{"compound": "TiTaRuCu", "space_group": "F-43m", "system": "at 2 GPa", "method": "optB86b-vdW", "calculated band gap [eV]": 0.00}
{"compound": "SnZrPb2O6", "space_group": "R3m", "system": "under an applied pressure of 7.5 GPa", "method": "PBE", "calculated band gap [eV]": 2.94}
{"compound": "MnS", "space_group": "P63/mmc", "system": "-2.4% uniaxial strain along [11-20]", "method": "WC", "calculated band gap [eV]": 0.00}
{"compound": "rock-salt AgCl", "system": "(110) plane strained biaxially by +3%, remaining dimensions unchanged", "method": "GFN1-xTB (tight binding)", "calculated band gap [eV]": 1.87, "experiment": "unstrained AgCl (Fm-3m): band gap 3.3 eV (approximate)"}
{"compound": "PbCdSnTe3", "space_group": "Cm", "method": "r2SCAN", "calculated band gap [eV]": 0.00}
{"compound": "cubic PbTiO3", "space_group": "Pm-3m", "method": "r2SCAN", "calculated band gap [eV]": 1.96}
{"compound": "Al4YInN6", "space_group": "Cm", "method": "LDA", "calculated band gap [eV]": 2.17}
{"compound": "HfGeO4", "space_group": "Cmmm", "method": "GW (G0W0@PBEsol)", "calculated band gap [eV]": 3.37}